First-principles data

Cu2InAlO4 (#164); PBEsol (remark: without LO-TO splitting); ω_max(Γ) 747 cm-1
ordered Ba0.8Sr0.2 (#87), (100) face, 5.4 Å film; PBEsol; work function φ 2.41 eV